Computed values

r2SCAN+rVV10 predicts that vacancy-ordered double perovskite Cs2SnCl6 in Fm-3m has a formation energy of -1.88 eV per atom.